We ran r2SCAN meta-GGA on triclinic Cr$_3$Cu$_6$Mo$_4$O$_{24}$Rh [P1, #1] and found that its V/N is 11.0 Å^3/atom.